Q: What does GGA-PBE give for ordered Cs0.75Rb0.25F (Cmmm) (under uniaxial strain of +1.5% in the [100] direction)?
A: The energy relative to the unstrained cell is 0.516 meV/atom and the uniaxial stress, positive in tension is 0.362 GPa.